crystal & space group & system & functional & remark & conduction band minimum below the vacuum level [eV] & experiment \\
\hline
ScLuS$_2$Br$_2$ & - & 2D sheet & r²SCAN+D3(BJ) & doubtful & 4.44 & - \\
CdKAs & P4/nmm & (100) surface plane, 4.5 Å film & TASK & - & 0.37 & - \\
Pb$_2$Tl$_2$Se$_3$ & C2/m & (110) surface plane, 8.2 Å film & HISS & - & 3.14 & - \\
CoSrSeO$_6$ & P312 & (11$\bar{2}$0) surface plane, 9.7 Å film & r²SCAN & - & 6.18 & - \\
TiP2O6F2 & P-3m1 & sheet, 2 layers & HISS & - & 4.85 & - \\
Cd$_2$Mg$_2$S$_3$Se & Cm & (010) surface plane, 10.3 Å film & sX-LDA & - & 3.93 & - \\
CaF2 & Fm-3m & (311) surface, 11.4 Å film & GGA-PBEsol & - & 1.45 & - \\
VSe$_2$H & - & neutral Va$_\text{Se}$ in a sheet, 48-atom cell & GGA-PBEsol & - & 4.61 & - \\
clinopyroxene cobalt metagermanate & - & (001) surface plane, 4.9 Å film & HSE06 & - & 3.52 & - \\
Sn$_2$CdPb$_2$S$_5$ & R$\bar{3}$m & (11$\bar{2}$0) surface plane, 8.1 Å film & GGA-PBEsol & - & 3.52 & - \\
Mg$_3$SSe$_2$ & Immm & (100) surface plane, 9.5 Å film & HISS & - & 3.37 & - \\
MgY2Te4 & C2/m & (010) surface, 8.5 Å film & SCAN+rVV10 & - & 3.80 & - \\
Fr5Br4I & Immm & (100) surface, 7.9 Å film & HSE06 & - & 1.67 & - \\
HfSSe & - & neutral Hf vacancy (next to 2 S and 4 Se) in a sheet, 36-atom cell & LDA & - & 5.31 & - \\
Ga2AlAs3 & Cc & (010) surface, 6.9 Å film & HISS+SOC & - & 3.54 & - \\
tin monosulfide (SnS) & Cmc2$_1$ & 2D sheet, 1 layer & r²SCAN+rVV10 & - & 3.07 & SnS (Pnma): electron affinity = 3.65 eV (single crystal, 300 K, XPS and IPES) \\
VAgK$_2$S$_4$ & Fddd & (010) surface plane, 12.8 Å film & HSE06 & - & 3.45 & - \\
Mg2Cd3S5 & Imm2 & (010) surface, 10.2 Å film & HISS+SOC & - & 3.47 & - \\
HgCd$_2$MgTe$_4$ & - & (11$\bar{2}$0) thin film, about 9 Å thick, with S for the outermost Te & LDA & - & 4.86 & - \\
Pt$_6$Ge$_3$Si & Amm2 & (010) surface plane, 3.5 Å film & r²SCAN & - & 4.84 & - \\
AgBS$_2$ & - & (100) thin film, about 13 Å thick (on the ordered crystal's own axes) & SCAN+rVV10 & - & 4.27 & - \\
HgIn4As4Se & R3m & (11-20) surface, 8.6 Å film & GGA-PBEsol & - & 4.21 & - \\
InKTe$_2$ & I4/mcm & (100) surface plane, 12.8 Å film & HSE06 & - & 3.74 & - \\
SnCa$_3$Se$_4$ & - & (110) thin film, about 12 Å thick ({100} on the underlying cubic axes), with Zn for the outermost Ca & HISS & - & 4.97 & - \\
cesium tin fluoride (CsSnF$_3$) & Pnma & (010) surface plane, 4.5 Å film & LDA & - & 1.45 & - \\
CdPb$_3$S$_2$Se$_2$ & R$\bar{3}$m & (10$\bar{1}$0) surface plane, 3.6 Å film & GGA-PBEsol & - & 4.32 & - \\
Al$_2$InNP$_2$ & I$\bar{4}$m2 & (100) surface plane, 5.6 Å film & GGA-PBEsol & - & 4.69 & - \\
MoWSSe$_3$ & P2/m & 2D sheet, 1 layer & HSE06+D3 & doubtful & 3.51 & - \\
Zr$_4$HfSe$_{10}$ & C2/m & 2D sheet, 1 layer & r²SCAN+D3(BJ)-ATM & - & 5.10 & - \\
scheelite LLF & - & (101) surface plane, 9.2 Å film & WC & - & 1.40 & - \\
CdAuKS$_2$ & P2/c & (010) surface plane, 10.7 Å film & HISS & - & 2.33 & - \\
calcium nitride bromide (Ca$_2$NBr) & R$\bar{3}$m & (11$\bar{2}$0) surface plane, 3.7 Å film & r²SCAN & - & 1.58 & - \\